First-principles data

When a Ga atom (bonded to 4 O; 3.22 Å from the defect) at an O vacancy (charge +2; the missing O was bonded to 2 Ga and 1 Zn; nearest metals Zn at 1.9 Å, Ga at 2.5 Å, Ga at 2.8 Å, Ga at 2.8 Å and Ga at 3.2 Å) in non-crystalline Ga-Zn oxide of metal composition Ga:Zn = 2:1 is calculated with r2SCAN meta-GGA (remark: not checked against measurements; a learned potential made the glass; without the cell's charged background, about 0.2 eV higher per unit of positive charge; with the core hole its sign may differ), the initial-state Ga 1s binding energy relative to the average for gallium in the defect-free film is -0.05 eV and the ΔEB(Ga 1s, initial state) with respect to the same site in the defect-free cell is 0.04 eV. We ran r2SCAN+rVV10 on the reaction WF5* → WF4* + F* (further dissociation; following WF6 → WF5* + F*; the grafted W is bonded to two O of the surface) on bare ZrO₂(-111) slab of the monoclinic polymorph (1.33 nm² surface cell) and found that its ΔE_ZPE of activation is -0.02 eV and its ΔZPE of reaction is -0.01 eV. We ran r2SCAN+rVV10//rev-vdW-DF2 on the reaction cyclo[CCHCHCHCH]* → CHCHCHCHC* on Al/Cu-terminated θ-CuAl2(101) (remark: the same calculation in rev-vdW-DF2 missed its lab check) and found that its ETS − EIS, with the adsorbed reactant as initial state is 1.51 eV. We ran ωB97M-V/SMD//B3LYP-D4 on the hydrolysis of the Si–H bond of SiH₂(OH)-H in water (associative pathway in pure water, 3 extra explicit H2O) (remark: this method missed its lab check; in ωB97M-V/SMD it lies below a neighboring minimum, so is no barrier from that side) and found that its Gibbs activation energy ΔG‡ of TS1 measured from the separate reactants (2 H transfers with formation of the Si-O bond, 25 °C) is 93.9 kJ/mol. We ran r2SCAN meta-GGA on an O atom (bonded to 1 In and 2 Ga; 2.81 Å from the defect) at an O vacancy holding one H (charge -1; as H on metal; the missing O was bonded to 3 Ga; nearest metals Ga at 1.8 Å, Ga at 1.8 Å, Ga at 2.0 Å, Ga at 3.3 Å and Ga at 3.6 Å) in amorphous In-Ga oxide (In:Ga = 1:5) (remark: not checked against measurements; a learned potential made the glass; metals trap two of the electrons, and in HSE06 such forms are almost never as stable as charge +1; without the cell's charged background, about 0.2 eV higher per unit of positive charge; with the core hole its sign may differ) and found that its initial-state O 1s binding energy relative to the average for oxygen in the defect-free film is -0.62 eV and its ΔEB(O 1s, initial state) with respect to the same site in the defect-free cell is -0.24 eV. When an O vacancy with added F near the interface of amorphous ZrO2 on amorphous Al2O3 (0.1 Å into the amorphous Al2O3 from interface 1) is calculated with HSE06 hybrid DFT (remark: one site in one model; the defect moves or rebonds away from this site), the net spin magnetic moment in charge state +1 is 0.00 μB, the length of the shortest bond formed by the F atom, with Al, charge state +1 is 1.892 Å and the partial charge of the fluorine atom from intrinsic atomic orbitals, charge state +1 is -0.49 e. When a Fe_{Si} center in TiSi (space group Pnma) is calculated with PBEsol on r2SCAN geometries (remark: not checked against measurements), the dissolution energy of Fe with elemental bulk Fe and Si as reference states is 1.67 eV. When the Hᵢ–V_{Ga} pair in 3C-GaP (charge state -2, C_3v symmetry) is calculated with r2SCAN meta-GGA, the length of the H–P bond at the defect center in a supercell of 64 lattice sites with single-k-point sampling is 1.416 Å and the net spin magnetic moment is 0 μB. When a single Ti adatom at a close-packed step of V(110) is calculated with transition-state theory on PBEsol (remark: the same calculation in r2SCAN+rVV10 missed its lab check on barriers; the prefactor is assumed, and may be tenfold off), the exchange rate per path for step descent at 25 °C is 1.8e+06 s⁻¹, the exchange rate per path for step descent at 100 °C is 3.3e+07 s⁻¹, the exchange rate per path for step descent at 250 °C is 9.3e+08 s⁻¹ and the exchange rate per path for step descent at 400 °C is 5.9e+09 s⁻¹. We ran r2SCAN ΔSCF on r2SCAN+rVV10 geometries on an O atom (in C5H13InNO; bonded to H and In, and to Zn of the surface; accepting an H bond from O) of the adsorbed product of the step O-InMe(dmp)* + H2O → O-In(OH)(dmp)* + CH4 (earlier: InMe2(dmp) binds at O-H and loses Me as CH4; dmp = 3-dimethylaminopropyl) on hydroxylated wurtzite ZnO(0001), with 5.6 bridging OH per nm² (coverage 0.92 per nm²) (remark: not checked against measurements; the slab has an unscreened polarization field; the product may have lower forms) and found that its O 1s core-level shift with respect to O bound to 2 H atoms in gaseous H₂O is -5.83 eV, its O 1s CLS in the initial-state approximation, relative to O bonded to 2 H in an isolated H₂O molecule is -2.22 eV and its screening contribution to the O 1s binding energy shift with respect to O bound to 2 H atoms in gaseous H₂O is -3.61 eV. When a Ga atom (neighbours O at 1.81, 1.86 and 1.88 Å; nearest metal Zn at 2.68 Å; 1.88 Å from the defect) with the most spin in its sphere at an O vacancy holding one H (charge 0; as H on metal; the missing O was bonded to 1 In, 1 Ga and 1 Zn; nearest metals Ga at 1.9 Å, Zn at 1.9 Å, In at 2.5 Å, Ga at 2.6 Å and In at 2.9 Å) in InGaZnO₄ in the amorphous phase is calculated with LAK on r2SCAN geometries (remark: not checked against measurements; a learned potential made the glass; it may ionize in a larger cell; the isotropic part lacks core polarization; this form is never the stable one in HSE06), the isotropic ⁶⁹Ga hyperfine interaction A_iso is 2102 MHz, the gallium-69 principal hyperfine value of least magnitude is 2019 MHz, the intermediate-magnitude ⁶⁹Ga A-tensor principal component is 2021 MHz and the ⁶⁹Ga hyperfine principal value (largest in magnitude) is 2267 MHz. When the reaction Co(tmeda)Cl2* → Co(CH3N(CH3)CH2CHN(CH3)CH3)Cl2* + H* on Co/Si-terminated CoSi2(110) (tmeda: tetramethylethylenediamine) is calculated with harmonic transition-state theory on r2SCAN+rVV10//rev-vdW-DF2 (remark: the same calculation in rev-vdW-DF2 missed its lab check on barriers; a much lower path may exist; further bonds break past the saddle), the base-10 logarithm of the forward reaction rate constant in s⁻¹ at 200 °C is 4.4, the base-10 logarithm of the forward reaction rate constant in s⁻¹ at 300 °C is 6.2, the base-10 logarithm of the forward reaction rate constant in s⁻¹ at 400 °C is 7.5, the lg(k_rev/s⁻¹) at 300 °C, site-normalised, unit coverages is 4.6 and the log10 of the reaction probability per gas-surface collision at 300 °C is 0.0. We ran RPBE ΔSCF on r2SCAN+rVV10 geometries on an N atom (in C12H31MoN4, which has no bond to the surface; bonded to 2 C and Mo) of reacted Mo(NtBu)2(NMe2)2 (turned into C12H31MoN4 (with H from the slab, with no bond to the surface)) on Ru(0001), with a full layer of H in fcc hollows (coverage 0.63 per nm²) (remark: not checked against measurements; other products may be lower; a charge-transfer final state, so the main line may lie higher) and found that its core-level N 1s binding-energy shift (relative to N bonded to 2 C and Mo in gaseous Mo(NtBu)2(NMe2)2, after adding the adsorbate-free surface's work function) is 0.64 eV. We ran r2SCAN+rVV10//rev-vdW-DF2 on the reaction (CH3)2NNH2* → N(CH3)2* + NH2* on Mo(110) precovered with 2.3 (Cp) per nm² (1.75 nm² cell) (remark: the same calculation in rev-vdW-DF2 missed its lab check on clean surfaces' barriers; the clean surface's cell may differ in width) and found that its transition-state energy relative to that on the clean surface, both referenced to the gas phase is 0.57 eV. When wurtzite Zn₀.₆₇Mg₀.₃₃O doped with Na on 8.33% of cation sites and charge-compensated by vacancies on 4.17% of the O sites (no applied stress, one SQS realization with cell contents Zn₂₈Mg₁₆Na₄O₄₆, uniformly poled (one domain)) is calculated with DFT-LDA (remark: the same calculation in r2SCAN+rVV10 missed its lab check), the 33 component of the piezoelectric strain tensor d is 18.6 pm/V, the 31 component of the piezoelectric strain tensor d is -7.8 pm/V, the 15 component of the piezoelectric strain tensor d is -14.5 pm/V and the piezoelectric strain coefficient d33,f of a laterally clamped film, along c is 9.81 pm/V. We ran r2SCAN+rVV10 on tetragonal (P42/nmc) HfO2 with Y on 6.25% of the cation sites and V on 6.25% of the cation sites (stress-free, one quasi-random Hf28Y2V2O64 cell) (remark: the tetragonal cell is distorted, and is tetragonal only on average) and found that its average Born effective charge of Y is 4.02 e, its average Born effective charge of Hf is 5.29 e, its average Born effective charge of V is 4.96 e and its average Born effective charge of O is -2.59 e. When the Kᵢ–C_{O} pair in quartz (SiO₂) (space group P3₂21) (μ_tot(q = 0) = 1 μB, μ_tot(q = -1) = 0 μB) is calculated with HSE06 hybrid DFT, the acceptor ionization energy (-1/0) is 4.19 eV and the acceptor level (-1/0) below Ec is 3.63 eV. We ran transition-state theory on RPBE on a single W adatom on Ir(111) covered by one pseudomorphic Pt layer (remark: not checked against measurements; the added element's arrangement is assumed; the prefactor is assumed, and may be tenfold off) and found that its hopping rate per path in the easiest direction at 25 °C is 9.1e+07 s⁻¹, its hopping rate per path in the easiest direction at 100 °C is 1.1e+09 s⁻¹, its hopping rate per path in the easiest direction at 250 °C is 1.9e+10 s⁻¹ and its hopping rate per path in the easiest direction at 400 °C is 1e+11 s⁻¹. When the H interstitial near the amorphous SiO₂/monolayer MoS₂ interface (0.4 Å into the monolayer MoS2 from interface 2, bonded to 1 O at charge +1, bonded to 1 S at charge -1, Fermi level at the VBM of monolayer MoS2, against H2 molecules) is calculated with r2SCAN+rVV10 (remark: one site in one model; its depth differs with its charge; not checked against measurements), the E_f (q = +1) is 0.23 eV. When an O atom (bonded to 3 In and 1 Ga; 3.09 Å from the defect) at an O vacancy (charge 0; the missing O was bonded to 4 In; nearest metals In at 1.6 Å, In at 2.2 Å, In at 2.2 Å, In at 2.6 Å and In at 3.6 Å) in non-crystalline In-Ga oxide of metal composition In:Ga = 2:1 is calculated with LAK on r2SCAN geometries (remark: such values missed their lab check; a learned potential made the glass), the C_Q (e²qQ/h) of ¹⁷O is 2.90 MHz. When the close-packed B-type step (triangular microfacet) on the (111) surface of Pt (space group Fm-3m) (vicinal (331), 5.6 Å terraces, step height 1 ML, no reconstruction, Pt site with CN = 9 for r_cut = 3.32 Å) is calculated with DFT (PBEsol), the outward displacement from the bulk position normal to the vicinal surface is 0.03 Å, the average bond length change relative to bulk is -0.9 % and the mean energy of the filled d states (EF set to zero) is -2.83 eV. We ran r2SCAN+rVV10 on a shorted capacitor of wurtzite Al0.67Sc0.33N (0001) between Mo(110) electrodes (8 cation planes thick, ordered alloy with zigzag chains of the rarer cation, bcc Mo strained to fit the film, abrupt single-domain model, with 1/3 N added for each outermost cation at its top interface, polarized away from the top interface, planes counted from the interface that the polarization points away from) (remark: not checked against measurements; an electrode reconstructed) and found that its mean net Bader charge on the cations of cation layer 7 is 2.22 e and its mean net Bader charge on the cations of cation layer 8 is 2.04 e. We ran RPBE on C on the Si site at the tetragonal MoSi₂(110)/O-terminated α-quartz SiO₂(0001) coincidence interface (1.59 nm² of interface per solute atom, surface cell ratio 9:7, relative rotation 19°, residual SiO₂ strain 4.4% / 4%) (remark: not checked against measurements; an idealized interface, with no sites tried inside the SiO2; the partner has distorted; the solute relaxes over 1 Å off that site) and found that its minimum segregation energy over all sites, relative to a substitutional site in bulk MoSi₂ (negative if bound) is -2.21 eV. When the aqueous reaction S(O)2(OH)(OOH) + SiH(SiH3)2(OSiH3) → H2SO4 + SiH(SiH3)(OSiH3)2 (undissociated molecules at 1 mol/L in pure water, no explicit solvent) is calculated with PBE0-D3(BJ)/SMD//B3LYP-D4 (remark: checked against only a few measurements), the reaction free energy at 25 °C is -523.1 kJ/mol. We ran PBEsol on HSE06 geometries on the V_{Y}–Zr_{Y} pair in cubic Y₂O₃ (space group Ia-3) (charge -1, spin 1/2, on the Y site with 6 O at a mean 2.28 Å and the Y site with 6 O at a mean 2.28 Å, about C1 symmetry, nucleus: Y with 6 O at 2.11 to 2.40 Å, 2.4 Å from the atom with the most spin) (remark: this charge is never the stable one) and found that its net unpaired spin inside the atomic Voronoi polyhedron is -0.006 electrons. When an O atom (in a molecule with no bond to the surface; bonded to C; one of 6 alike) of intact adsorbed dicobalt hexacarbonyl tert-butylacetylene on β-Si3N4(0001) with 6.0 NH2 and 6.0 NH per nm² (coverage 0.67 per nm²) is calculated with r2SCAN ΔSCF on r2SCAN+rVV10 geometries (remark: not checked against measurements), the initial-state part of the O 1s shift (relative to O bonded to C in gaseous CCTBA) is -0.22 eV. We ran ωB97M-V/SMD//B3LYP-D4 with no outer waters and a literature proton hydration energy on the reaction [WO(H₂PO₄)₂(OH)₂(H₂O)](aq) ⇌ [WO₂(H₂PO₄)₂(OH)(H₂O)]⁻(aq) + H⁺(aq) (ligand, in any protonation state: phosphate) (remark: this method missed its lab check; the method's mean absolute error on like measurements is 4.1 log units) and found that its pKa value at 25 °C is -6.4 and its ΔG° of reaction at 25 °C is -36.5 kJ/mol. When a Ge dangling bond with two Ge and one Si back-bond near the SiO₂/Si₀.₂₅Ge₀.₇₅(001) interface, the Si₀.₂₅Ge₀.₇₅ relaxed (0.5 Å into the Si0.25Ge0.75 from interface 2, total charge 0, reaction: Ge-H + H2O → Ge-OH + H2) is calculated with r2SCAN+rVV10 (remark: one path at one site in one model; not checked against measurements), the initial state (IS) energy with the noninteracting neutral passivated defect and H₂O gas molecule as the reference is -0.49 eV and the transition-state energy relative to the isolated neutral passivated site and gas-phase H₂O is 1.58 eV. When a parallel bilayer of GaSe-type AlSe on HfSe2 sliding from AbC AbbA to AbC BccB stacking (stacking sequence read from the bottom up, capital letters denote anions, lattice-matched by strain) is calculated with rev-vdW-DF2 (remark: not checked against measurements; sensitive to the choice of valence shells), the interlayer binding energy (in AbC AbbA stacking) is 18.21 meV/Å², the ΔEs per unit cell, starting from AbC AbbA stacking is 23.66 meV per unit cell, the interlayer sliding barrier per unit area leaving AbC AbbA stacking is 1.948 meV Å⁻², the per-cell sliding energy barrier out of AbC BccB stacking is 6.59 meV per unit cell and the peak interlayer shear stress (out of AbC AbbA stacking) is 394 MPa. We ran HSE06 hybrid DFT on the Cl_{O}–Cl_{O} pair in corundum (Al₂O₃) (charge +1, spin 1/2, about C1 symmetry, nucleus: Al with 6 O at 1.93 to 2.01 Å, 2.63 Å from the atom with the most spin) (remark: this charge is never the stable one; the isotropic part lacks core polarization) and found that its ²⁷Al Fermi contact coupling A_iso is 240 MHz and its ²⁷Al anisotropic hyperfine constant b (A∥ = a + 2b) is 15.9 MHz. We ran HSE06 on r2SCAN+rVV10 geometries on orthorhombic antipolar Hf₀.₂₅Zr₀.₇₅O₂ (space group No. 61, Pbca) containing yttrium on 6.25% of its cation sites and charge-balancing oxygen vacancies on 1.56% of its O sites (fully relaxed, single Zr₂₃Hf₇Y₂O₆₃ SQS) (remark: not checked against measurements) and found that its energy relative to the polar orthorhombic Pca2_1 phase is -5.1 meV per formula unit. When an ordered monolayer of the carboxylic acid C3H6O2 (R-COOH → RCOO* + ½ H2, R = ethyl) on bare Ta(110) substrate is calculated with optB88-vdW on rev-vdW-DF2 geometries (remark: this kind of calculation missed its lab check; at one density or more, a carboxylate has bent over, and binds through its carbon too), the surface coverage that minimizes the energy per molecule (out of 3.72, 4.35 and 5.21) is 3.72 molecules/nm².